With rev-vdW-DF2, we obtain for the band of the umbrella of SiH3 bonded to Si (one mode per cell) at the reacting site after the step SiH4(g) → SiH3* + H* (at an adatom and the nearest rest atom (bare Si and bare Si)) on clean Si(111)-2×2 with adatoms (1.5 nm² cell) (remark: not checked against measurements; the product may have lower forms) an infrared intensity (per cell, field normal to the surface) of 82 km/mol.
With r2SCAN+rVV10, we obtain for the band of the O-H stretch of hydrogen-bonded OH bonded to Si (one mode per cell) at the reacting site after the step O-H* + O-SiMe2(NMe2)* → (O)2SiMe2* + HNMe2 (earlier: SiMe2(NMe2)2 binds at O-H and loses NMe2 as HNMe2) on amorphous SiO2 surface carrying 4.1 × 10¹⁴ OH/cm² (1.5 nm² cell) (remark: not checked against measurements; one small patch, and a learned potential made the glass; the product may have lower forms) an infrared intensity (per cell, field normal to the surface) of 3.2 km/mol.